DFT results

crystal & symmetry & case & theory & result \\
\hline
BaMg3 & Pmmm & - & PBEsol+D3(BJ) & density of states within about 0.2 eV of the Fermi energy 0.768 states/eV per atom \\
Hg3Cd2Se5 & R3m & on the lattice of Hg3Zn2Se5 & r2SCAN meta-GGA & average nearest-neighbor distance ⟨d$_{NN}$⟩ 2.584 Å; average distance from the Cd site to its 4 nearest neighbors 2.579 Å \\
Be$_{2}$PN$_{3}$ & No. 36 & pressure: 5 GPa & M11-L & calculated band gap 5.38 eV \\
CaMg$_{2}$BN$_{3}$ & No. 194 & under biaxial strain of -1.5% in the (0001) plane & optB88-vdW & calculated band gap 0.00 eV \\